Compound & Space group & System & Theory & Remark & Result \\
\hline
Ni6PtPd & No. 225 & - & DFT-PBEsol & - & total magnetic moment per atom 0.6 μ_B/atom \\
TiMoSe2Te2 & No. 156 & biaxially strained by +0.8% in the (0001) plane & r2SCAN+rVV10 & doubtful: the average over energy may be far from the value at the Fermi level itself, and can even change the other way & electronic density of states near the Fermi level (within about 0.2 eV) 0.248 states/eV per atom \\